{"formula": "InAlPAs", "sg": "P3m1, No. 156", "case": "ε_[1-100] = -1.5%, uniaxial", "xc": "r2SCAN", "electron effective mass [m_e]": 0.37}
{"formula": "Hf₂TaW₆", "sg": "C2/m, No. 12", "xc": "r2SCAN", "density of states within about 0.2 eV of the Fermi level [states/eV per atom]": 0.726}
{"formula": "Ba₂TiSnO₆", "sg": "P4/mmm, No. 123", "case": "P4/mmm configuration, 33% heteroatomic pairs", "xc": "r²SCAN0", "computed band gap [eV]": 4.43}
{"formula": "Cs₄TlAs₃", "sg": "Pmm2, No. 25", "xc": "PET-MAD-S 1.6 (machine-learned potential)", "bulk modulus [GPa]": 17}
{"formula": "CCl2F3I", "sg": "Cmce", "case": "+1.2% uniaxial strain along [001]", "xc": "rev-vdW-DF2", "hole mass (harmonic mean over directions) [m_e]": 1.414}
{"formula": "Ti₅Mo₄Ni", "sg": "P4/mmm, No. 123", "xc": "EAM (force field)", "bulk modulus [GPa]": 161}
{"formula": "BaP₂O₄H₄", "sg": "Ccce, No. 68", "case": "ε_[001] = -0.5%, uniaxial", "xc": "r²SCAN+D3(BJ)", "computed smallest direct gap [eV]": 5.740}
{"formula": "CoPd₂PtTe₆", "sg": "R-3, No. 148", "xc": "AM05", "volume [Å³/atom]": 22.3}
{"formula": "Be₄CdTe₅", "sg": "I-4m2, No. 119", "xc": "MGGAC", "hole mass (harmonic mean over directions) [m_e]": 0.421, "median energy of the optical transitions [eV]": 6.066}
{"formula": "InGaAlSb₃", "sg": "Cm, No. 8", "xc": "PBEsol", "remark": "without LO-TO splitting", "highest zone-center phonon [cm-1]": 306}
{"formula": "Hf₃Ru₄N₇", "sg": "C2/m, No. 12", "xc": "vdW-DF2", "remark": "doubtful: it includes the strain energy of another functional's geometry", "formation energy [eV/atom]": -0.42}
{"formula": "tetragonal CsPbBr₃", "case": "ε_[100] = -2%, uniaxial", "xc": "WC", "computed band gap [eV]": 1.86}
{"formula": "RhCo6Al", "sg": "P-6m2", "xc": "LDA", "magnetic moment [μB/atom]": 1.06}
{"formula": "SrLaNaSTe₂", "sg": "Cmcm, No. 63", "xc": "r2SCAN", "computed smallest direct gap [eV]": 1.954}
{"formula": "Ag5SbO4Se", "sg": "P4/nmm", "xc": "HSE06", "computed smallest direct gap [eV]": 1.174}
{"formula": "UCd2P2O10", "sg": "C2/m", "xc": "PBEsol+U", "hole mass (harmonic mean over directions) [m_e]": 1.812, "shear modulus (Hill average) [GPa]": 34.89, "Young's modulus (Hill average) [GPa]": 90.15, "Poisson's ratio (Hill average)": 0.292, "longitudinal speed of sound in a polycrystal [km/s]": 4.743}